{"formula": "HfZnN₂", "sg": "R3̄m", "xc": "RPA@r2SCAN", "formation energy [eV/atom]": -1.0}
{"formula": "Y₂H₂SeS₃", "sg": "Pm", "xc": "PET-OMat-S+D3(BJ) (machine-learned potential)", "remark": "without LO-TO splitting", "highest zone-center phonon [cm-1]": 2572}
{"formula": "CoAuSe₂", "sg": "P6₃/mmc", "xc": "HSE06 hybrid DFT", "remark": "doubtful", "computed smallest direct gap [eV]": 1.860}
{"formula": "ordered Ba₀.₇₅Sr₀.₂₅", "sg": "P4/mmm", "xc": "HSE06 hybrid DFT", "computed band gap [eV]": 0.0}